Calculated properties

1. In<sub>2</sub>Ga (010) surface [Fmmm], 7.2 Å thick film: PET-OMAD-S (machine-learned potential) (remark: doubtful) E<sub>surf</sub> 0.40 J m-2
2. MgPb (110) surface [P4/mmm], 15.7 Å thick film: PW91 calculated band-gap energy 0.00 eV
3. ZrTi<sub>2</sub>N<sub>3</sub> (10-10) surface [P-3m1], 8.0 Å thick film: GGA-PBE WF 4.02 eV
4. Ag8S3O [F-43m]: PBE+D3(BJ) (remark: doubtful: it includes the strain energy of another functional's geometry) E<sub>form</sub> 0.04 eV per atom
5. PtGeSe [Pca21]: HSE06@PBE calculated E<sub>g</sub> (direct) 1.431 eV
6. ordered TiSi<sub>0.5</sub>Ge<sub>0.5</sub> (010) surface [C2/m], 5.4 Å thick film: PET-OMat-S (machine-learned potential) E<sub>surf</sub> 1.57 J m-2
7. ordered Sc<sub>0.25</sub>Al<sub>0.75</sub>N [Pm-3m]: GGA-PBEsol atomic volume 9.2 A^3/atom
8. CdGeN<sub>2</sub> (11-20) surface [P3m1], 9.8 Å thick film: GGA-PBEsol E<sub>surf</sub> 0.63 J m-2
9. Co [Fm-3m], (111) surface, 22.1 Å film: GGA-PBEsol E<sub>surf</sub> 2.51 J m-2; vs expt.: Co (Fm-3m): mean surface energy = 1.95 J/m² (solid at melting point)
10. ordered PbTe<sub>0.75</sub>Se<sub>0.25</sub> [Pm-3m]: GGA-PBE volumetric mass density 7.842 g/cm^3, mean NN distance 3.245 Å, lattice parameter a 6.489 Å, Te–neighbour distance averaged over the 6 closest atoms 3.245 Å, Se–neighbour distance averaged over the 6 closest atoms 3.245 Å
11. ordered GaSe<sub>0.5</sub>S<sub>0.5</sub> [P3m1], two-dimensional (2D) nanosheet, layer count 2: PET-MAD-S 1.6+D3(BJ) (machine-learned potential) cleaving energy 0.31 J m-2
12. hexagonal diamond (C), (10-10) surface plane, H-terminated 4.3 Å slab: r2SCAN+D4 electron affinity 0.65 eV
13. Zr<sub>4</sub>Co<sub>4</sub>BiSb<sub>3</sub> [P-43m]: PET-OMat-S (machine-learned potential) incompressibility 117 GPa
14. NbSeTe [P6<sub>3</sub>mc], two-dimensional (2D) nanosheet, layer count 2: LDA (remark: doubtful) WF 5.34 eV
15. epsilon-Cu<sub>3</sub>Sn (100) surface [Pmmn], 8.5 Å thick film: GGA-PBEsol WF 4.70 eV
16. tetradymite-type Sb<sub>2</sub>SeTe<sub>2</sub>, two-dimensional (2D) nanosheet, 1L: PBE+D3(BJ) electron affinity 4.19 eV
17. MnS [I-4m2], neutral S vacancy, (001)-oriented, in-plane biaxial strain of +2%, supercell size 32 atoms: GGA-PBE calculated largest gap near E<sub>F</sub> 1.135 eV, calculated energy of the lowest unoccupied state relative to the highest occupied state 1.135 eV
18. MnFeGe<sub>2</sub> [P2<sub>1</sub>]: GGA-PBE magnetization M 0.78 μB per atom
19. TiWO5 [Pmn21], (100) surface, 7.6 Å film: GGA-PBE ionisation energy 6.70 eV
20. hexagonal NbSi<sub>2</sub>, As at the Si position, 5.56% As doping: r²SCAN lattice parameter a 4.802 Å, lattice parameter c 6.588 Å, mean dopant–neighbour distance over the 14 closest atoms 2.883 Å, ΔV<sub>atom</sub>/V<sub>atom</sub> 0.561 %
21. rock-salt LuSe [Fm-3m], (110) surface, 7.8 Å film: GGA-PBE calculated band-gap energy 0.00 eV
22. Ruddlesden–Popper Ba<sub>3</sub>Zr<sub>2</sub>O<sub>7</sub>, Cl at the O position (site 1 of 3), substituted fraction x = 1/14: GGA-PBEsol lattice parameter c 21.51 Å, mean dopant–neighbour distance over the 2 closest atoms 2.436 Å, ΔV<sub>atom</sub>/V<sub>atom</sub> 4.983 %
23. NaGa<sub>4</sub>, (100) slab, about 8 Å thick, with indium in place of the outermost gallium: optB88-vdW (remark: doubtful) density of electronic states g(E) within roughly 0.2 eV on either side of the Fermi level 0.307 states/eV per atom
24. In2AlSb3 [P3m1]: GGA-PBEsol lattice parameter a 4.526 Å, lattice parameter c 11.08 Å
25. fcc Ni, neutral lattice vacancy, 27-atom host supercell: GGA-PBE (remark: doubtful: the average over energy may be far from the value at the Fermi level itself, and can even change the other way) near-E<sub>F</sub> spin polarization -68.67 %
26. ordered In<sub>0.5</sub>Ga<sub>0.5</sub>S<sub>0.5</sub>Se<sub>0.5</sub> [R3m], two-dimensional (2D) nanosheet, layer count 2: PBE+D3(BJ) calculated E<sub>g</sub> (direct) 1.275 eV
27. ThCo2As2 [P4/nmm], (100) surface, 8.3 Å film: LDA (remark: doubtful: it includes the strain energy of another functional's geometry) E<sub>surf</sub> 1.55 J m-2
28. Ga2AlAs2Sb [Pmn21], (100) surface, 4.1 Å film: GGA-PBEsol electron affinity 3.77 eV
29. MgScGe<sub>2</sub> (010) surface [Amm2], 8.1 Å thick film: GGA-PBE WF 3.65 eV
30. PdNiGe<sub>2</sub> (010) surface [Pmc2<sub>1</sub>], 6.0 Å thick film: r²SCAN mean NN distance 2.418 Å, geometric slab thickness excluding atomic radii 4.806 Å, min. internuclear distance 2.409 Å
31. Sc2InN3 [P-3m1], (10-10) surface, 14.0 Å film: rev-vdW-DF2 ionisation energy 3.97 eV
32. TaNbC2 [P4/mmm], (110) surface, 4.4 Å film: GGA-PBEsol WF 3.44 eV